Simulation summary

Task: estimate the transition-state theory on optB88-vdW//r²SCAN+rVV10 (no better than guessing on published processes) result for the initial uptake of MoO2Cl2 after the inhibitor (dimethylamino)trimethylsilane (100 Pa; a full layer wherever it stays) on Si(100)-(2×1) with Cl-Si-Si-Cl dimers versus OH-terminated amorphous HfO2 (6.7 groups/nm²) (P_prec = 10 Pa) (remark: r2SCAN+rVV10 missed its lab check on sticking probabilities; first steps on ideal surfaces, not a film's selectivity; one patch of a glass that a learned potential made; the limits are for a further step that takes 1 s or no time; this approach missed its lab check on selectivity).
Answer: lower-limit uptake-rate ratio of chlorine-passivated silicon to HfO2 at 250 °C (log10 scale) -11.5 and upper bound on log10 of the ratio of the uptake rate on Cl-terminated Si to that on HfO2 at 250 °C -4.7